DFT results

Compound  Space group  Case  Functional  Remark  Result
Sc4Ir2Zn  R-3m  -  optB88-vdW  -  density of states within about 0.2 eV of the Fermi level 0.720 states/eV per atom
Ru3Ta2  C2/m  -  BEEF-vdW  -  density of states within about 0.2 eV of the Fermi level 0.982 states/eV per atom
InCu6V  P4/mmm  -  DFT (PBEsol)  not the ground state  density of states within about 0.2 eV of the Fermi level 0.579 states/eV per atom; spin polarisation near the Fermi level 21.01 %; shear modulus (Hill average) 47.61 GPa; Young's modulus (Hill average) 128.7 GPa; elastic constant C11 186.0 GPa; elastic constant C12 113.6 GPa
Ti3SiC  Cmcm  -  HSE06 hybrid DFT  -  density of states within about 0.2 eV of the Fermi level 0.454 states/eV per atom; shear modulus (Hill average) 122.8 GPa; Young's modulus (Hill average) 301.1 GPa; Poisson's ratio (Hill average) 0.226; longitudinal speed of sound in a polycrystal 8.702 km/s; transverse speed of sound in a polycrystal 5.177 km/s
PdPb3  Pmmn  -  r2SCAN meta-GGA  -  density of states within about 0.2 eV of the Fermi level 0.425 states/eV per atom
Zr3Cr2C2N3  I4mm  -  MS1  -  density of states within about 0.2 eV of the Fermi level 0.206 states/eV per atom; spin polarisation near the Fermi level 26.52 %; largest spin moment on one atom 2.864 μB
SnSbSe2  P21/m  -1.5% biaxial strain in the (001) plane  r2SCAN meta-GGA  -  density of states within about 0.2 eV of the Fermi level 0.180 states/eV per atom; energy relative to the unstrained cell 2.489 meV/atom; mean in-plane stress, positive in tension -0.933 GPa
Ti2Sr2O5  P4/mmm  -  DFT (PBEsol)  -  density of states within about 0.2 eV of the Fermi level 0.416 states/eV per atom; shear modulus (Hill average) 80.70 GPa; Young's modulus (Hill average) 203.6 GPa; elastic constant C11 313.6 GPa; elastic constant C12 140.6 GPa; elastic constant C13 72.78 GPa
PdGeSe4  P2/m  +2% biaxial strain in the (100) plane  r2SCAN-L  -  density of states within about 0.2 eV of the Fermi level 0.193 states/eV per atom
PtCs4O4  C2/m  -3% biaxial strain in the (001) plane  r2SCAN meta-GGA  -  density of states within about 0.2 eV of the Fermi level 1.124 states/eV per atom; energy relative to the unstrained cell 10.56 meV/atom; mean in-plane stress, positive in tension -2.390 GPa
Cr2Mo3  P4/mmm  -  BLYP  -  density of states within about 0.2 eV of the Fermi level 0.606 states/eV per atom
TaTiW4  C2/m  +1.6% uniaxial strain along [010]  vdW-DF2  -  density of states within about 0.2 eV of the Fermi level 0.689 states/eV per atom
Au2PSe  R-3m  -  r2SCAN+SOC  -  density of states within about 0.2 eV of the Fermi level 0.431 states/eV per atom; mean Fermi velocity 7.979 10⁵ m/s
Ga3PtMg3Ge2  P-62m  -  DFT (PBEsol)  -  density of states within about 0.2 eV of the Fermi level 0.171 states/eV per atom
Sc4As3S  Cmmm  -  r2SCAN+D3(BJ)  -  density of states within about 0.2 eV of the Fermi level 0.224 states/eV per atom
TaMo2Se2Te4  P3m1  on the lattice of Mo2VSe2Te4  DFT-LDA  -  density of states within about 0.2 eV of the Fermi level 0.427 states/eV per atom